{"formula": "low-density amorphous InGaZnO₄ (5.24 g/cm³)", "case": "Ga atom (bonded to 4 O; 3.85 Å from the defect) at an O vacancy holding one H (charge +1; as H on metal; the missing O was bonded to 1 In, 1 Ga and 1 Zn; nearest metals In at 2.1 Å, Zn at 2.4 Å, Ga at 3.3 Å, In at 3.5 Å and Zn at 3.7 Å)", "xc": "DFT (r2SCAN)", "remark": "such values missed their lab check; a learned potential made the glass; includes a lasting rearrangement of the glass", "quadrupole coupling C_Q of ⁷¹Ga [MHz]": -17.4, "field-gradient asymmetry η": 0.79}
{"formula": "amorphous indium gallium zinc oxide with an atomic ratio of In:Ga:Zn = 1:3:2", "case": "Ga atom (bonded to 4 O; 3.67 Å from the defect) at an O vacancy (charge +2; the missing O was bonded to 3 Ga; nearest metals Ga at 2.3 Å, Ga at 2.6 Å, Ga at 2.8 Å, Ga at 2.8 Å and Zn at 2.9 Å)", "xc": "LAK on r²SCAN geometries", "remark": "such values missed their lab check; a learned potential made the glass; the sign means little, as η is near 1", "quadrupole coupling C_Q of ⁷¹Ga [MHz]": 17.8}
{"formula": "Ga₂O₃ with an amorphous structure", "case": "Ga atom (bonded to 5 O; to 4 O without the defect; 3.87 Å from the defect) at an O vacancy holding one H (charge -1; as H on metal; the missing O was bonded to 3 Ga; nearest metals Ga at 1.6 Å, Ga at 1.9 Å, Ga at 2.4 Å, Ga at 3.2 Å and Ga at 3.5 Å)", "xc": "DFT (r2SCAN)", "remark": "such values missed their lab check; a learned potential made the glass; metals trap two of the electrons, and in HSE06 such forms are almost never as stable as charge +1", "quadrupole coupling C_Q of ⁷¹Ga [MHz]": 11.5, "field-gradient asymmetry η": 0.49}